DFT results

[DFT (r2SCAN)] InCu₄Gd [F4̄3m, no. 216]: calculated band-gap energy = 0.00 eV